Simulation summary

C15H10BrClO3 (P-1)
functional: r²SCAN+rVV10
CBM effective mass: 8.90 mₑ

C12H20Cl2ORuS (P-1)
functional: r²SCAN+rVV10
CBM effective mass: 6.10 mₑ

SrNbAsO₆ (P312)
functional: r2SCAN
CBM effective mass: 0.79 mₑ

cobalt vanadium oxide (CoVO₃) (P1̄)
functional: r²SCAN+U
CBM effective mass: 9.40 mₑ

sodium thallium calcium chloride (NaTlCa₂Cl₆) (R3)
functional: r²SCAN+rVV10
CBM effective mass: 0.96 mₑ

K2PdPo2 (Immm)
functional: r²SCAN+rVV10
CBM effective mass: 0.33 mₑ

PdGa2Br6Cl2 (C2/m)
functional: r²SCAN+rVV10
CBM effective mass: 5.30 mₑ

manganese indium tin chloride (MnIn₂SnCl₆) (R3̄)
functional: r²SCAN+U+rVV10
CBM effective mass: 0.75 mₑ

C₁₀H₁₆Br₂N₂O₂S (P1̄)
functional: r²SCAN+rVV10
CBM effective mass: 28.00 mₑ

Ba₅TeS₄ (C2/m)
functional: r²SCAN+rVV10
CBM effective mass: 0.44 mₑ

C₁₇H₁₄O₃S₂ (P1̄)
functional: r²SCAN+rVV10
CBM effective mass: 6.00 mₑ

cesium sodium mercury sulfide (CsNaHgS₂) (Cmme)
functional: r²SCAN+rVV10
CBM effective mass: 0.51 mₑ

cesium gold sulfide (CsAuS₂) (P4/mbm)
functional: r²SCAN+rVV10
CBM effective mass: 0.65 mₑ

strontium bismuth gallium sulfide (Sr₂BiGaS₅) (Cmc2₁)
functional: r²SCAN+rVV10
CBM effective mass: 0.34 mₑ

C4H2N2O4 (P212121)
functional: r²SCAN+rVV10
CBM effective mass: 5.20 mₑ

MgSnAsP (Cc)
functional: r²SCAN+rVV10
CBM effective mass: 0.14 mₑ

potassium lithium neptunium selenide (K₂Li₂NpSe₄) (C2/m)
functional: r²SCAN+rVV10
CBM effective mass: 6.10 mₑ

barium strontium molybdenum nitride (Ba₇Sr₅Mo₄N₁₆) (P2₁)
functional: r2SCAN
CBM effective mass: 1.20 mₑ

GeI₂ (R3̄m)
functional: r²SCAN+rVV10
CBM effective mass: 0.35 mₑ

MgGeWO₆ (P3̄1c)
functional: r2SCAN
CBM effective mass: 0.86 mₑ

C₈H₈Cl₂CuNO₂ (P1̄)
functional: r²SCAN+rVV10
CBM effective mass: 3.90 mₑ

potassium neptunium plutonium sulfide (K₂NpPuS₄) (P2/m)
functional: r²SCAN+rVV10
CBM effective mass: 8.60 mₑ

KBaOF (R3m)
functional: r2SCAN
CBM effective mass: 0.50 mₑ

potassium palladium sulfide (K₂Pd₃S₄) (Fddd)
functional: r2SCAN
CBM effective mass: 1.10 mₑ

sodium actinium cobalt oxide (NaAc₃Co₂O₉) (P321)
functional: r²SCAN+U
CBM effective mass: 1.30 mₑ

Cs2CuCdCl6 (I4/mmm)
functional: r²SCAN+rVV10
CBM effective mass: 3.80 mₑ

C₉H₂₁Cl₂N₃OPt (P1̄)
functional: r²SCAN+rVV10
CBM effective mass: 4.50 mₑ

K2Ca6Si4O15 (P2/c)
functional: r2SCAN
CBM effective mass: 0.49 mₑ

potassium sodium copper oxide (KNa₂CuO₂) (I4mm)
functional: r2SCAN
CBM effective mass: 0.79 mₑ

K3TcO3 (Cmcm)
functional: r2SCAN
CBM effective mass: 17.00 mₑ

Cs₂SiSeS₂ (C2/m)
functional: r²SCAN+rVV10
CBM effective mass: 1.40 mₑ

barium calcium rhenium nitride (Ba₂CaRe₂N₆) (C2/m)
functional: r2SCAN
CBM effective mass: 1.10 mₑ